Compound & Symmetry & Method & Formation energy [eV/atom] \\
\hline
RbIrPoO6 & P312 & DFT-r2SCAN & -1.00 \\
CoBO$_{3}$ & R$\bar{3}$c, rhombohedral & r²SCAN+U & -1.88 \\
Ba$_{3}$Zr$_{2}$VO$_{9}$ & C2/m, monoclinic & r²SCAN+U & -3.41 \\
Sc$_{2}$ZrIr & Pnma, orthorhombic & DFT-r2SCAN & -0.59 \\